Simulation summary

PET-OMat-S (machine-learned potential) predicts that a neutral Nb vacancy (site 1 of 3) in TaNb2C3 (space group C2/m) (36-atom cell, from the pure elements) has a formation energy of 3.7 eV.

DFT-LDA predicts that V_{As}^0 (4-fold site) in molybdenum diarsenide (space group Cmc2_1) (36-atom cell, As-rich) (remark: doubtful: it includes the strain energy of another functional's geometry) has a formation energy of 3.3 eV.

N12 gives V_{Ge}^0 (4-fold site) in La2NbIr4Ge3 (space group P-4m2) (30-atom cell, from the pure elements) (remark: doubtful: it includes the strain energy of another functional's geometry) a formation energy of 3.8 eV.

BEEF-vdW predicts that V_{Sn}^0 in ZrPdSn (space group P6_3/mmc) (36-atom cell, from the pure elements) (remark: doubtful: it includes the strain energy of another functional's geometry) has a formation energy of 2.0 eV.

DFT (PBEsol) predicts that B_{i}^0 in W2MnB2 (space group P4/mbm) (30-atom cell, from the pure elements) (remark: not the ground state; doubtful: the cells may be in different spin or electronic states, so their differences needn't come from the stated change) has a formation energy of 1.5 eV.

PET-OMat-S (machine-learned potential) predicts that Ga_{i}^0 in Ga5N2As3 (space group C2) (30-atom cell, from the pure elements) has a formation energy of 2.6 eV.

r2SCAN+SOC predicts that V_{Al}^0 in La6Al2O (space group Fm-3m) (36-atom cell, from the pure elements) (remark: doubtful: it includes the strain energy of another functional's geometry) has a formation energy of 2.7 eV.

PET-MAD-S 1.6 (machine-learned potential) predicts that V_{Zr}^0 (14-fold site) in Zr2In (space group P6_3/mmc) (36-atom cell, Zr-rich) has a formation energy of 1.9 eV.

r2SCAN+rVV10 predicts that Mg_{Te}^0 (site 4 of 4) in Mg2Zn5Te7 (space group Imm2) (28-atom cell, from the pure elements) (remark: doubtful: it includes the strain energy of another functional's geometry) has a formation energy of 3.6 eV.

HSE06 hybrid DFT gives Si_{Hf}^0 in HfSi2O6 (space group C2/c) (36-atom cell, from the pure elements) (remark: doubtful) a formation energy of 4.5 eV.

OFR2 predicts that V_{Ti}^0 (next to 3 C and 2 N) in Ti8C3N4 (space group C2/m) (30-atom cell, from the pure elements) (remark: doubtful: it includes the strain energy of another functional's geometry) has a formation energy of 5.3 eV.

DFT (PBEsol) gives a neutral Cu vacancy in Sr2UCu2S5 (space group C2/m) (30-atom cell, from the pure elements) a formation energy of 0.1 eV.

BEEF-vdW gives V_{Cu}^0 (next to 11 Cu and 1 P) in Cu8P (space group I4/mmm) (27-atom cell, P-rich) (remark: doubtful: it includes the strain energy of another functional's geometry) a formation energy of 0.7 eV.

rVV10 predicts that V_{S}^0 (1-fold site) in aluminium thiophosphate (space group C2/m) (48-atom cell, from the pure elements) has a formation energy of 1.8 eV.

HSE06 hybrid DFT gives a neutral Ge interstitial in Sr2AgGe2 (space group C2/m) (30-atom cell, from the pure elements) (remark: doubtful: it includes the strain energy of another functional's geometry) a formation energy of 1.7 eV.

r2SCAN+D3(BJ)-ATM gives V_{B}^0 (3-fold site) in HfNb2B4 (space group Immm) (35-atom cell, from the pure elements) a formation energy of 2.8 eV.

r2SCAN meta-GGA predicts that Ag_{Zn}^0 in Pd9AgZn2 (space group P4/mmm) (48-atom cell, from the pure elements) has a formation energy of 1.2 eV.

MACE-MPA-0+D3(BJ) (machine-learned potential) predicts that Ag_{K}^0 in CsKAgSb (space group Ama2) (32-atom cell, from the pure elements) has a formation energy of 1.8 eV.

r2SCAN meta-GGA gives Ru_{V}^0 (site 2 of 2) in V2Ru5Ir (space group Amm2) (32-atom cell, from the pure elements) a formation energy of 0.4 eV.

PET-OMAD-S (machine-learned potential) gives V_{Y}^0 (next to 12 Pt and 4 Y) in CaY3Pt8 (space group P3m1) (36-atom cell, from the pure elements) a formation energy of 2.7 eV.

TM predicts that a neutral Pd vacancy (site 3 of 4) in Ca2Pd7GaP3 (space group I-4m2) (26-atom cell, from the pure elements) (remark: doubtful: it includes the strain energy of another functional's geometry) has a formation energy of 1.7 eV.

HSE06 hybrid DFT predicts that a neutral Mg interstitial in Ca5Mg (space group P-62m) (36-atom cell, Ca-rich) (remark: doubtful: it includes the strain energy of another functional's geometry) has a formation energy of 0.8 eV.

PET-MAD-S 1.6 (machine-learned potential) gives a neutral Zr vacancy (3-fold site) in Zr5S2 (space group P-1) (28-atom cell, S-rich) a formation energy of 0.9 eV.

HSE06 hybrid DFT gives a neutral C vacancy (next to 2 Ti, 3 V and 1 Zr) in ZrTi2V3C6 (space group P-1) (24-atom cell, from the pure elements) (remark: doubtful: it includes the strain energy of another functional's geometry) a formation energy of 0.2 eV.

SCAN+rVV10 predicts that V_{N}^0 in CsCdN3O6 (space group R3) (33-atom cell, from the pure elements) (remark: doubtful: it includes the strain energy of another functional's geometry) has a formation energy of 1.3 eV.

TM predicts that a neutral Ti vacancy (site 4 of 5) in Ti5Al11 (space group P4mm) (32-atom cell, Ti-rich) (remark: doubtful: it includes the strain energy of another functional's geometry) has a formation energy of 2.2 eV.

r2SCAN meta-GGA gives V_{N}^0 (site 3 of 3) in Hf4ZrC2N3 (space group I4mm) (50-atom cell, from the pure elements) (remark: doubtful) a formation energy of 3.6 eV.

PET-MAD-S 1.6 (machine-learned potential) predicts that a neutral Ta-on-V antisite in Ta2V3W (space group R-3m) (24-atom cell, from the pure elements) has a formation energy of 0.5 eV.

HSE06 hybrid DFT gives V_{N}^0 in La3N2S (space group P-3m1) (24-atom cell, from the pure elements) (remark: doubtful: it includes the strain energy of another functional's geometry) a formation energy of 3.4 eV.

r2SCAN meta-GGA gives V_{Y}^0 (6-fold site) in Y4TeSe2 (space group R-3m) (28-atom cell, from the pure elements) a formation energy of 0.9 eV.

DFT-LDA gives V_{Li}^0 in Li2HgHF6 (space group C2/m) (30-atom cell, from the pure elements) (remark: doubtful: it includes the strain energy of another functional's geometry) a formation energy of 7.0 eV.

PET-OMAD-S (machine-learned potential) predicts that P_{i}^0 in La2Pd5P2 (space group P4/mmm) (36-atom cell, from the pure elements) has a formation energy of -0.9 eV.